DFT results

amorphous In-Ga-Zn-O (In:Ga:Zn = 3:1:1), O atom (bonded to 2 In and 2 Zn; 3.72 Å from the defect) at an O vacancy holding two H (charge +2; as one H on metal and a hydroxyl; the missing O was bonded to 2 In and 2 Zn; nearest metals In at 2.0 Å, Zn at 2.2 Å, In at 2.4 Å, Zn at 2.7 Å and Zn at 3.1 Å); r²SCAN (remark: not checked against measurements; a learned potential made the glass; without the cell's charged background, about 0.2 eV higher per unit of positive charge; with the core hole its sign may differ); O 1s BE shift (initial state only) vs. mean O BE of the defect-free film 0.53 eV; O 1s binding energy shift without final-state effects, relative to the same atom in the absence of the defect 0.07 eV
pristine W(110), TaCl5 adsorbed on a full inhibitor layer of (dimethylamino)trimethylsilane (bound by SiMe3(NMe2) → SiC5H14N* + ½ H2; 2.0 per nm²), 1.48 nm² supercell; transition-state theory on r2SCAN+rVV10 (remark: not checked against measurements; it binds more strongly between the inhibitors; with estimated vibrations); Arrhenius activation energy for molecular desorption (400 °C) 0.78 eV; base-10 logarithm of the Arrhenius A factor for non-dissociative desorption in s⁻¹ at 400 °C 17.8; base-10 logarithm of the rate constant for desorption of the intact molecule in s⁻¹ at 250 °C 10.3; base-10 logarithm of the rate constant for desorption of the intact molecule in s⁻¹ at 400 °C 12.0; base-10 logarithm of the rate constant for desorption of the intact molecule in s⁻¹ at 550 °C 13.1